PBEsol gives the Cd_{Au} defect (site 1 of 3) in Sn6CuAu5 (C2/m) (1 out of 15) a substitutional energy of 0.59 eV.

optB88-vdW gives a sheet of Al2InGaTeSe3 (Cm) (2 layers) a computed band gap of 1.48 eV.

optB88-vdW gives the (0 1 0) surface of Ge5Si (Imm2) (hydrogen-terminated film, 18.2 Å thick) a CBM depth below vacuum of 4.00 eV.

LDA gives the (1 0 0) surface of CuAgZr4 (C2/m) (slab thickness = 5.7 Å) (remark: doubtful: it includes the strain energy of another functional's geometry) a surface energy per unit area of 2.42 J/m^2.